ScBi2AlO6 [R3]; DFT (PBEsol); me*: 0.57 m_e
Sc2GaAlN4 [C2/m]; DFT (PBE) (remark: doubtful); me*: 0.46 m_e
Be3HgS2Te2 [R3m]; PBEsol+D3(BJ); me*: 0.21 m_e
LaScO3 [P3m1]; DFT (r2SCAN); me*: 1.01 m_e